Within rev-vdW-DF2//r²SCAN+rVV10, RuCp2 adsorbed on 4H-SiC(0001), with one OH on each top Si atom (coverage 1.02 per nm², intact) (remark: not checked against measurements; an idealized termination) is found to have an adsorption energy (negative if bound) of -0.44 eV.